DFT results

r²SCAN ΔSCF on r²SCAN+rVV10 geometries predicts that an F atom (bonded to W; F-W 1.83 Å; one of 2 alike) of intact adsorbed WF6 on bare m-ZrO2(-111) surface (adsorbed at a surface density of 0.75 × 10¹⁴ per cm²) (remark: not checked against measurements; at best metastable, as a reacted form is lower; less sure, as electrons probably drifted into a level that the hole pulls down) has a F 1s core-level shift (CLS) from the line of F bound to W in gas-phase WF6 of -2.30 eV and a final-state term of ΔBE(F 1s) vs. gas-phase WF6 (reference F bonded to W) of -1.56 eV. PBEsol ΔSCF on r²SCAN+rVV10 geometries gives an F atom (bonded to 3 Zn of the surface) of reacted F2 (split into 2 × F (on Zn)) on wurtzite ZnO(10-10) face after fluorination to 11.9 F atoms per nm² (adsorbed at a surface density of 0.75 × 10¹⁴ per cm²) (remark: not checked against measurements; the surface is metastable, as it has a lower form; other products may be lower) a F 1s BE shift (reference: F attached to F in F2 vapor) of -5.12 eV.